Computed values

LiCoN (space group Pnma, orthorhombic) by r²SCAN → atomic volume 10.1 Å^3/atom
Sr$_2$Zn$_7$Al (space group P$\bar{4}$m2, tetragonal) by r²SCAN → E$_f$ -0.26 eV atom⁻¹
Li$_4$Ca$_3$Si$_2$N$_6$ (space group C2/m, monoclinic) by r²SCAN → modulus of rigidity (G) 78 GPa, modulus of elasticity 188 GPa
Ho$_5$Pt$_2$Te$_2$ (space group Cmcm, orthorhombic), temperature: 300, mass of: Ho, mass: 16.0 by Boltzmann equation in r2SCAN, with Ho's mass set to 16 → mean relative phonon linewidth at 300 K (BTE, r2SCAN, one element's mass changed) 2.50 %, wave-like tunneling fraction of the lattice thermal conductivity at 300 K from the Boltzmann transport equation in r2SCAN with the mass of one element altered 7.00 %, 4-phonon to total scattering rate ratio τ$_{4ph}$⁻¹/τ$_{tot}$⁻¹ for heat-carrying modes with one element's mass rescaled (phonon BTE, r2SCAN, 300 K) 10.0 %, phonon MFP at 50% κ$_L$ accumulation at 300 K from the r2SCAN BTE with the atomic mass of one element modified 28.4 nm
ZnBeSe$_2$ (space group I$\bar{4}$2d, tetragonal) by Boltzmann equation in r2SCAN → wave-like tunneling fraction of the lattice thermal conductivity at 300 K from the Boltzmann transport equation with r2SCAN 0.98 %, κ$_L$,max/κ$_L$,min at 300 K (r2SCAN, BTE) 1.02, worst-direction phonon thermal conductivity k$_{ph}$ at 300 K (Boltzmann transport, r2SCAN) 17.70 W/m-K, average phonon linewidth-to-frequency ratio at 300 K from the Boltzmann transport equation with r2SCAN 0.55 %, directionally averaged lattice contribution to the thermal conductivity at 300 K (DFT, r2SCAN) 17.8 W/m-K
PaCl$_5$ (protactinium pentachloride) (space group C2/c, monoclinic) by HSE → calculated min. direct gap 3.79 eV
Nd2Zn15Ge2 (space group R-3m), (21-31) surface by r²SCAN → specific surface energy 1.02 J/m^2
HgZnSeS (space group R3m) by G0W0@r2SCAN (with r2SCAN's spin-orbit coupling added) → calculated E$_g$^dir (G0W0+SOC) 1.21 eV, lowest direct bandgap relative to the fundamental bandgap (one-shot GW with spin-orbit interaction) 0.00 eV
Li$_2$CaSiS$_4$ (space group I$\bar{4}$2m, tetragonal) by an optimally tuned hybrid (PBE-based) → calculated optimally tuned hybrid-functional separation between the lowest direct gap and the fundamental gap 0.00 eV, tuned fraction of short-range exact exchange 35.5 %, Wannier function spread (tuning orbital) 2.06 Å²
(20$\bar{2}$1)-oriented NaRh$_6$As$_4$ surface (space group P$\bar{6}$m2, hexagonal) by r²SCAN → specific surface energy 1.26 J/m^2
Mg$_2$VN$_3$ (space group Cmc2$_1$, orthorhombic), temperature: 300, mass of: Mg, mass: 112.5 by Boltzmann equation in r2SCAN, with Mg's mass set to 112.5 → average lattice thermal conductivity at 300 K (BTE, r2SCAN) with the atomic mass of one element changed 18.53 W/m-K, largest eigenvalue of κ$_{lat}$ (r2SCAN, phonon BTE, T = 300 K, one element's mass altered) 19.47 W/m-K, smallest principal component of the lattice thermal conductivity tensor at 300 K from the Boltzmann transport equation with r²SCAN and a modified mass for one element 17.04 W/m-K, r2SCAN-BTE phonon thermal conductivity anisotropy factor (highest/lowest direction) at 300 K after changing the atomic mass of one element 1.14, direction-averaged κ$_L$ at 300 K without isotope scattering (r2SCAN phonon BTE, modified atomic mass for one element) 19.98 W/m-K, mean relative phonon linewidth at 300 K (BTE, r2SCAN, one element's mass changed) 1.24 %
ScTaGe (space group I4/mmm, tetragonal) by r²SCAN (remark: the magnetic order is undecided) → net magnetic moment μ 0.00 Bohr magnetons per atom